DFT results

Q: What does r²SCAN on HSE06 geometries give for a germanium vacancy in alpha-quartz GeO$_{2}$ (charge -1, spin 1/2, about C1 symmetry, nucleus: O with 1 O at 1.45 Å and 1 Ge at 1.81 Å, part of the defect, 2.9 Å from the atom with the most spin) (remark: this charge is never the stable one; in a test radical the isotropic part was over 25% off the all-electron value)?
A: The a$_{iso}$(¹⁷O) is -2.63 MHz and the anisotropic ¹⁷O hyperfine coupling constant b (A∥ = a + 2b) is -1.58 MHz.

Task: estimate the HSE06 result for substitutional iron on the zirconium site in baddeleyite (ZrO$_{2}$) (charge 0, spin 2, about C1 symmetry, nucleus: O with 1 Fe at 2.00 Å and 3 Zr at 2.20 to 2.36 Å, 2.0 Å from the atom with the most spin) (remark: the ground state is unsure).
Answer: a$_{iso}$(¹⁷O) -3.54 MHz, anisotropic ¹⁷O hyperfine coupling constant b (A∥ = a + 2b) 2.19 MHz, quadrupolar coupling constant χ of oxygen-17 -4.26 MHz, η$_{EFG}$ 0.16, site spin magnetisation (Voronoi-cell integration) -0.023 electrons and integrated s spin density inside the atomic PAW sphere 0.001 electrons

Q: What does r²SCAN on HSE06 geometries give for substitutional boron on the silicon site in sinoite (Si$_{2}$N$_{2}$O) (charge +1, spin 1, about C1 symmetry, nucleus: O with 2 Si at 1.61 to 1.65 Å, 2.68 Å from the atom with the most spin) (remark: in a test radical the isotropic part was over 25% off the all-electron value)?
A: The a$_{iso}$(¹⁷O) is -6.46 MHz and the anisotropic ¹⁷O hyperfine coupling constant b (A∥ = a + 2b) is -2.63 MHz.

Q: What does HSE06 give for a defect pair of substitutional germanium on the silicon site and a hydrogen interstitial defect in low quartz (SiO$_{2}$) (charge 0, spin 1/2, about C1 symmetry, nucleus: O with 2 Si at 1.61 to 1.62 Å, 2.79 Å from the atom with the most spin) (remark: this charge is never the stable one)?
A: The a$_{iso}$(¹⁷O) is -63.8 MHz, the anisotropic ¹⁷O hyperfine coupling constant b (A∥ = a + 2b) is -9.10 MHz, the quadrupolar coupling constant χ of oxygen-17 is -5.48 MHz, the η$_{EFG}$ is 0.24, the site spin magnetisation (Voronoi-cell integration) is 0.083 electrons and the integrated s spin density inside the atomic PAW sphere is 0.007 electrons.